DFT results

According to r2SCAN, LaMnNP [P4/nmm] (+1.5% biaxial strain in the (001) plane) has a magnetic moment per atom of 0.5 μB per atom.

At the r2SCAN level, Na2VS2F [C2/m] (at 4 GPa) shows a magnetic moment per atom of 0.0 μB per atom.